First-principles data

r2SCAN predicts that a two-dimensional structure of HfSSe (biaxially strained in plane by +2%) has a total energy per atom referenced to zero strain of 8.991 meV per atom and an average in-plane stress (tensile positive) of 1.814 N/m.
PBE predicts that Pd₂CuSn in P3m1 has an average volume per atom of 17 Å³/atom.
LDA predicts that SnSSe in C2/m (remark: doubtful: it includes the strain energy of another functional's geometry) has a relative energy vs. the Cm ordering with 50% heteroatomic pairs of -2.630 meV per atom.
HSE06@PBE predicts that Li₂TaSbO₆ in R3 (at a pressure of 9 GPa) has a calculated min. direct gap of 5.398 eV.
LDA gives InGaSe₂Te in R3m (at a pressure of 1 GPa) a calculated energy gap of 0.0 eV.
PBE+D3(BJ) gives AlBNP in P6̄m2 (+2% [112̄0] uniaxial strain) an average volume per atom of 14 Å³/atom.
PBE gives TaNbC₂ in P6̄ (+1.5% [0001] uniaxial strain) a DOS within ~0.4 eV of E_F of 0.556 states/eV per atom, a total energy per atom referenced to zero strain of 2.426 meV per atom and a uniaxial tensile stress (negative in compression) of 5.113 GPa.
MACE-MPA-0+D3(BJ) (machine-learned potential) predicts that Hf4Sn2SiGeO16 in P-4m2 has an average volume per atom of 12 Å³/atom.